Computed values

Crystal  Symmetry  Case  Functional  Result
As1 Ba1 Cd1 F1  #129  +1% axial strain in the [001] direction  MACE-MPA-0 (machine-learned potential)  atomic volume 24.7 Å³/atom
lead zirconium titanium oxide Pb2ZrTiO6  #38  +1.5% (001) biaxial strain  DFT (PBEsol)  a 4.081 Å; b-axis length 8.128 Å; unit-cell parameter c 8.209 Å; calculated density 7.921 g/cc; average nearest-neighbor distance ⟨d_NN⟩ 2.048 Å; minimum first-shell coordination distance d_min of Pb 2.437 Å
MnFeCo2Ni4  Pmm2  -  rSCAN  total magnetic moment per atom 1.54 μB/atom
hexagonal WSi2  #180  under biaxial strain of -4.5% in the (0001) plane, other dimensions fixed  DFT (PBE)  lowest optical phonon frequency at Γ (imaginary shown as negative) 158.8 cm-1